Calculated properties

With evGW@r2SCAN, we obtain for ZnCd4SSe4 (Imm2) (+4.5% shear strain between [100] and [010]) a calculated bandgap energy of 1.72 eV.
With HSE06+D3(BJ), we obtain for NbMoSe3Te (P3m1) a calculated bandgap energy of 0.00 eV.
Calculations on TiSiC2 (P-4m2) (at 6 GPa) with HSE06 yield a calculated bandgap energy of 1.53 eV.
Calculations on Ag2InBSe4 (I-4) with r2SCAN+rVV10 yield a calculated bandgap energy of 0.89 eV.